Formula & Symmetry & Theory & CIELAB lightness L* & CIELAB a* & CIE b* & C* \\
\hline
CuAl & Pm$\bar{3}$m & r2SCAN & 91 & -1 & -1 & 2 \\
CaZrP$_{2}$ & R$\bar{3}$m & r2SCAN & 71 & 0.00 & 19 & 19 \\
W$_{3}$Mo & P4/mmm & r2SCAN & 79 & -1 & 2 & 3 \\
Zr2NiCu3Si4 & P-4m2 & r2SCAN & 77 & 1 & 2 & 2 \\
Sc$_{3}$Pd$_{4}$Al$_{4}$ & Immm & r2SCAN & 81 & 0.00 & 8 & 8 \\
Mg5PdZn2 & I4/mcm & r2SCAN & 94 & 0.00 & 4 & 4 \\
SrBiAuSe$_{3}$ & P2$_{1}$/m & r²SCAN+rVV10 & 66 & 0.00 & -5 & 5 \\
Zn$_{3}$Ga$_{8}$ & Pm$\bar{3}$m & r2SCAN & 93 & 0.00 & 0.00 & 0.00 \\
BaRh4Ge6 & I-42m & r2SCAN & 77 & -2 & 1 & 2 \\
Sr$_{2}$LaIr & Amm2 & r²SCAN+rVV10 & 78 & 1 & 4 & 4 \\
Sr2Mg3Zn4 & Cmce & r2SCAN & 88 & 0.00 & 6 & 6 \\
Y4Rh3Ga16 & P4/mmm & r2SCAN & 81 & 1 & 1 & 1 \\
HfTiB$_{4}$ & P6/mmm & r2SCAN & 79 & -1 & 4 & 4 \\
Sr$_{2}$PdAu & P2$_{1}$/m & r2SCAN & 75 & 4 & 4 & 6 \\
InV2Cl6 & P-31m & r²SCAN+U+rVV10 & 38 & -1 & -9 & 9 \\
LaPtAuGa$_{2}$ & P4/nmm & r2SCAN & 80 & -1 & 13 & 13 \\